Task: estimate the r2SCAN with half a core hole result for an O atom (neighbours Ga at 1.79 Å (which has 4 O), Zn at 1.90 Å (4 O), Zn at 1.92 Å (4 O)) in low-density amorphous InGaZnO4 (4.75 g/cm³) (quenched structure 4, no defects, broadening of 1 eV, energy axis shifted so the ZnO peak matches experiment) (remark: such values missed their lab check; a learned potential made the glass).
Answer: oxygen K-edge XAS onset (0.25 Mb cross-section threshold) 532.08 eV, centroid energy of the O K-edge absorption spectrum between 528 and 548 eV 539.26 eV, X-ray absorption peak energy Ep (O K edge, 1st of 3 peaks) 537.4 eV, position of the 2nd of 3 oxygen K-edge absorption peaks 541.2 eV and energy position of peak 3 of 3 in the O K-edge absorption spectrum 546.1 eV